## (11-20)-oriented GeLaSeY surface [R3m, rhombohedral], 4.2 Å thick film
DFT (LDA) results
remark: doubtful: it includes the strain energy of another functional's geometry
surface formation energy: 1.11 J m⁻²

## (11-20)-oriented CrNaSe2 surface [R3m, rhombohedral], 3.7 Å thick film
rMS-RPBEl results
remark: doubtful: it includes the strain energy of another functional's geometry
surface formation energy: 0.37 J m⁻²

## Ca3N2 [R-3c], (10-10) surface, 5.3 Å film
DFT-PBEsol results
surface formation energy: 1.22 J m⁻²

## (100)-oriented Cl6MgMnRb surface [C2, monoclinic], 9.8 Å thick film
DFT-PBEsol results
surface formation energy: 0.15 J m⁻²

## (100)-oriented Al5Ni2Ti surface [I4/mmm, tetragonal], 9.8 Å thick film
DFT-PBEsol results
surface formation energy: 1.93 J m⁻²

## (100)-oriented In3MgY4 surface [I4/mmm, tetragonal], 13.1 Å thick film
DFT-HSE06 results
remark: doubtful: it includes the strain energy of another functional's geometry
surface formation energy: 1.00 J m⁻²

## (11-20)-oriented InNTi2 surface [R3m, rhombohedral], 9.1 Å thick film
vdW-DF3-opt1 results
remark: doubtful: it includes the strain energy of another functional's geometry
surface formation energy: 2.04 J m⁻²

## (100)-oriented NiPtW surface [I4mm, tetragonal], 5.4 Å thick film
MACE-MPA-0 (machine-learned potential) results
surface formation energy: 2.20 J m⁻²

## RhCu5 [R32], (10-10) surface, 5.1 Å film
r2SCAN+SOC results
remark: doubtful: it includes the strain energy of another functional's geometry
surface formation energy: 1.94 J m⁻²

## (110)-oriented Ag2LaY surface [P4/mmm, tetragonal], 10.3 Å thick film
DFT-PBEsol results
surface formation energy: 0.94 J m⁻²

## (100)-oriented Al3Co surface [P42/mnm, tetragonal], 15.5 Å thick film
EAM (force field) results
surface formation energy: 1.85 J m⁻²

## (110)-oriented H6PtRb2 surface [Fm-3m, cubic], 11.9 Å thick film
DFT-PBEsol results
surface formation energy: 0.20 J m⁻²

## Au5Cu6Zn [Immm], (001) surface, 11.8 Å film
AM05 results
remark: doubtful: it includes the strain energy of another functional's geometry
surface formation energy: 1.62 J m⁻²

## La2PdNiSb2 [P-6m2], (11-20) surface, 4.5 Å film
vdW-DF2 results
remark: doubtful: it includes the strain energy of another functional's geometry
surface formation energy: 0.71 J m⁻²

## (100)-oriented HfPV2 surface [Cmcm, orthorhombic], 6.7 Å thick film
DFT-PBEsol results
surface formation energy: 2.88 J m⁻²

## (001)-oriented IrLi2Na2O4 surface [C2/m, monoclinic], 18.0 Å thick film
DFT-r2SCAN results
surface formation energy: 0.46 J m⁻²